First-principles data

1. O-site N in amorphous Ga-Zn mixed oxide ([Ga]:[Zn] = 2:1), O site, defect-free cell: d(O–Ga) = 1.94, 2.13 Å, d(O–Zn) = 1.97, 1.98 Å: DFT-HSE06 (remark: a learned potential made the glass; not checked against measurements, and a related check on crystals missed; the RPA puts such levels lower in energy; one site in one model; includes a lasting rearrangement of the glass) Ec − ε(1+/1-) 1.68 eV
2. HZO (space group Pc), (La_Zr–Al_Hf) defect complex, polar orthorhombic phase, Hf and Zr in alternate (001) planes, charge -1, spin 1/2, about C1 symmetry, nucleus: La with 8 O at 2.32 to 2.75 Å, part of the defect, 2.5 Å from the atom with the most spin: PBEsol on HSE06 geometries (remark: this charge is never the stable one; the isotropic part lacks core polarization) ¹³⁹La isotropic hyperfine coupling constant 29.1 MHz, b(¹³⁹La) (A∥ = a_iso + 2b) 19.8 MHz
3. NaCl-type MgO with 2 Ge on Mg sites and 2 vacant Mg sites in 16 formula units, most stable configuration found, fully relaxed, P4mm symmetry, pseudocubic a ≤ b ≤ c: PBEsol on r2SCAN+rVV10 geometries (remark: not checked against measurements) average BEC of O along a -2.03 e, average O Born charge Z* parallel to b -1.90 e, mean Born effective charge Z*cc of O -1.90 e
4. non-crystalline HfO2 carrying 6.7 OH per nm² of surface, surface O atom (bonded to 2 H and Hf; donating an H bond to O; 3.0 Å below the adsorbate-free surface's top heavy atom) beside reacted SiBr4 (split into Br3Si (on O) and Br (on Hf)), adsorption density 0.84 nm⁻²: HSE06 ΔSCF on r2SCAN+rVV10 geometries (remark: its lab check passed, but had no case like this; one small patch, and a learned potential made the glass; other products may be lower) O 1s core ionization energy (relative to the vacuum level of the surface with no adsorbate, calibrated using one experimental peak) 537.39 eV, O 1s chemical shift referenced to the substrate's own O 1s line 3.04 eV
5. vanadium disilicide (space group P6222), free-standing [2-1-10] NW (diameter 1.17 nm), longitudinal transport at 300 K, one 39-atom V13Si26 unit per period: DFT-r2SCAN (remark: not checked against measurements; partly reconstructed from the ideal cut; magnetic here, unlike the bulk, perhaps spuriously) ballistic Landauer conductance 3.91 G₀, ballistic conductance per unit cross-sectional area 0.282 ×10¹⁵ S/m², ballistic conductance per area normalized to the bulk value 0.691, CRTA conductivity divided by the bulk value at identical τ 0.761, G↑/(G↑ + G↓) in the ballistic limit (↑ = majority spin) 55 %
6. non-crystalline InGaZnO4 bearing 6.9 surface OH groups per nm², reaction OH* + HCOOH → O2CH* + H2O (surface group's replacement), simulation cell of area 1.16 nm²: HSE06-D3(BJ)//r2SCAN+rVV10 (remark: not checked against measurements; one patch of a glass that a learned potential made) overall reaction energy ΔE (isolated reactants → isolated products) -0.52 eV, relative energy of the adsorbed product state before desorption (separated reactants = 0) -1.10 eV, gaseous product desorption energy 0.57 eV
7. amorphous In-Ga-Zn oxide (In:Ga:Zn = 4:2:3), O atom (neighbours Ga at 1.83 Å (which has 4 O), Zn at 1.96 Å (4 O), In at 2.10 Å (5 O)), defect-free, quenched sample 6, 1 eV broadening, energy scale calibrated to ZnO's measured peak: r2SCAN with half a core hole (remark: not checked against measurements; a learned potential made the glass) O K-edge XAS peak cross-section (1st of 4 peaks) 1.34 Mb, absolute height of the 2nd of 4 peaks in the oxygen K-edge absorption spectrum 0.96 Mb, O K-edge XANES peak cross-section (peak 3 of 4) 0.60 Mb, photoabsorption cross-section σ at O K-edge peak 4 of 4 0.45 Mb
8. a-InZnO (In:Zn = 1:2), In atom (bonded to 7 O at 2.16 to 2.49 Å), pristine, quenched model 3: r2SCAN with semicore states (remark: such values missed their lab check, which had only other elements; a learned potential made the glass) ¹¹⁵In nuclear quadrupole coupling constant (C_Q) 119 MHz
9. interstitial H near the interface of monoclinic ZrO2(001) on amorphous SiO2, 0.4 Å into the amorphous SiO2 from interface 1, bonded to 1 O at charge +1, bonded to 2 Zr at charge -1, Fermi level at the VBM of monoclinic ZrO2, against H2 molecules: HISS (remark: one site in one model; not checked against measurements) defect formation energy in charge state +1 -4.45 eV
10. Hf-site Ga near the a-HfO2/a-InGaZn4O7 interface, site in the amorphous HfO2 film, 6.0 Å off interface 2, CN = 6 (O): DFT-HSE06 (remark: one site in one model; a metastable level; a charge may be bound only by the small cell; this method missed its lab check) trap energy ET − EV for the 0/-1 transition, with respect to the a-InGaZn4O7 valence band 1.31 eV, trap depth below the conduction band of amorphous InGaZn4O7, 0/-1 transition 1.16 eV, trap energy ET − EV for the 0/-1 transition, with respect to the a-HfO2 valence band 1.16 eV, trap depth below the conduction band of amorphous HfO2, 0/-1 transition 4.39 eV
11. Si-N bond breaking by H3PO4(aq) plus H3O⁺(aq) in SiCN modeled as a Si(CH3)(NH2)2-NHSiH3 cluster, associative route in 1 M pre-associated etchant with 3 extra explicit solvent waters: ωB97M-V/SMD//B3LYP-D4 (remark: this method missed its lab check; the change with temperature is unreliable; probably overstates the barrier, as another protonated group would leave first; ωB97M-V's Si-N barriers are far below those from measured etch rates) activation free energy at 80 °C (largest rise from the reactants or any earlier minimum) 45.2 kJ mol⁻¹, log₁₀(k_TST/s⁻¹) per bond (80 °C, [preassociated etchant] = 1 M) 6.2, activation free energy at 160 °C (largest rise from the reactants or any earlier minimum) 45.3 kJ mol⁻¹, log₁₀(k_TST/s⁻¹) per bond (160 °C, [preassociated etchant] = 1 M) 7.5
12. α-Al2O3, Bi replacing Al, charge -1, spin 1/2, about C3 symmetry, nucleus: Bi with 3 O at 2.14 Å, part of the defect and with the most spin: r2SCAN on HSE06 geometries (remark: the isotropic part lacks core polarization) isotropic hyperfine constant a_iso of bismuth-209 -1551 MHz, b for ²⁰⁹Bi (A∥ = a + 2b) 966 MHz
13. Si-O bond rupture in the Si(C6H5)(OH)2-OSiH3 model cluster by OH⁻(aq), representing a low-k film or a silane monolayer, microsolvated by 3 extra waters, 1 mol/L etchant, associative route: ωB97M-V/SMD//B3LYP-D4 (remark: this method missed its lab check) Gibbs free energy of the reactant complex relative to the separated reactants at 25 °C -12.1 kJ mol⁻¹, G(TS1) − G(separated reactants) for Si–O formation at 25 °C 31.0 kJ mol⁻¹, G(adduct intermediate) − G(separated reactants) at 25 °C 8.0 kJ mol⁻¹, ΔG‡(TS2) with respect to the separated reactants for Si–O bond scission at 25 °C 28.8 kJ mol⁻¹, free energy of the product complex with respect to the isolated reactants at 25 °C -13.4 kJ mol⁻¹
14. 4H-silicon carbide (space group P63mc), (F_C–C_Si) defect complex, 4H, q = -1, C site (4 × Si at 1.88–1.90 Å) + Si site (4 × C at 1.89–1.90 Å): DFT-r2SCAN Bader partial charge q on one carbon atom lying 4.8 Å from the defect center -2.73 e
15. rearranged form of amorphous SiO2 with F, one impact of a neutral 5 eV O atom, incident along the normal, on a line that passes 0.56 Å from F 1.4 Å below the top and 0.92 Å from Si 2.3 Å below the top, slab at 0 K: r2SCAN+rVV10 on r2SCAN geometries (remark: not checked against measurements; one trajectory, not a mean; a learned potential made the glass) ΔE_lasting = E(relaxed slab with O) + E(whatever left it, at rest) − E(untouched slab) − E(free O) -0.29 eV
16. wurtzite gallium nitride, (Cd_Ga–Cd_Ga) defect complex, charge -1, spin 1/2, about Cs symmetry, nucleus: Ga with 4 N at 1.90 to 1.96 Å, 3.09 Å from the atom with the most spin: DFT-HSE06 (remark: the isotropic part lacks core polarization) A_iso(⁶⁹Ga) -13.3 MHz, dipolar hyperfine coupling T(⁶⁹Ga) (A∥ = A_iso + 2T) -0.34 MHz
17. WSi2 (space group I4/mmm), S migration by the interstitial mechanism: PBEsol on rescaled r2SCAN geometries (remark: not checked against measurements) classical (001) in-plane migration barrier (no ZPE) 1.17 eV, diffusion barrier in the (001) plane with r2SCAN zero-point correction 1.15 eV
18. N on O's site near the interface of amorphous HfO2 on amorphous In3GaZn2O8, 0.5 Å into the amorphous HfO2 from interface 1, at a site bonded to 2 Hf + 1 In + 1 Zn, Fermi level at the VBM of amorphous In3GaZn2O8, against N2 molecules and O2 molecules: DFT-HSE06 (remark: one site in one model; includes a wider rearrangement of the stack; not checked against measurements) defect formation energy in charge state +1 3.41 eV
19. bare ruthenium (0001) substrate, band of the antisymmetric deformation of CH3 bonded to C (4 modes per cell) at the reacting site after the step ZnEt* → Zn* + Et* (earlier: ZnEt2 dissociates at its bond to Et), simulation cell of 1.0 nm²: rev-vdW-DF2 (remark: not checked against measurements; the product may have lower forms) absolute IR intensity A per cell (E-field perpendicular to the surface) 3.5 km/mol
20. product complex for the gas-phase ligand-exchange reaction Mo(CH3)Cl3 + Al(CH3)3 → Mo(CH3)2Cl2 + Al(CH3)2Cl, 2S+1 = 3: r2SCAN-D4//ωB97X-D3(BJ) (remark: not checked against measurements) relative enthalpy ΔH at 298 K (isolated reactants taken as zero) -130.1 kJ mol⁻¹
21. the reaction ZrCpCl3* + AlH2* → ZrCpCl2* + AlH2Cl* on Al-terminated D023-ZrAl3(110): RPBE//rev-vdW-DF2 (remark: the barrier may be too low, as DFT didn't follow the whole path) energy barrier measured from the isolated adsorbed reactants 0.23 eV
22. amorphous In-Ga-Zn-O (In:Ga:Zn = 4:1:1), O atom (neighbours In at 2.06 Å (which has 6 O), In at 2.06 Å (5 O), In at 2.20 Å (6 O)), defect-free, melt-quenched sample 5, broadened by 1 eV, energy scale aligned to the experimental peak of ZnO: LAK with a full core hole on r2SCAN geometries (remark: such values missed their lab check; a learned potential made the glass) E_onset (O K-edge, σ = 0.25 Mb) 531.37 eV, spectral centroid Ec of the oxygen K-edge absorption in the range 528 to 548 eV 538.09 eV, 1st peak energy in O K-XANES (of 2 peaks) 532.9 eV, E_peak (O K-edge XAS, 2nd of 2 peaks) 537.4 eV
23. beta-silicon nitride, (O_i–O_i) defect complex, net magnetization 1 μB (q = -1), 0 μB (q = -2): DD-r2SCAN (remark: such values missed their lab check) vertical emission energy for recombination of a conduction band electron with the defect in charge state -1 2.22 eV, vertical excitation energy from the defect level to the CBM, initial charge state -2 5.48 eV, vertical emission energy for recombination of a valence band hole with the defect in charge state -2 1.47 eV, vertical optical transition energy for hole ionization at q = -1 4.73 eV
24. clean CoSi2(111) surface with Si–Co–Si trilayer termination, C atom (bonded to O and Co, and to Co of the surface) of intact adsorbed Co2(CO)8, adsorption density 0.91 nm⁻²: PBEsol ΔSCF on r2SCAN+rVV10 geometries (remark: its lab check passed, but had no case like this; at best metastable, as a reacted form is lower) C 1s core-level binding energy relative to EF (calibrated against one experimental peak) 285.20 eV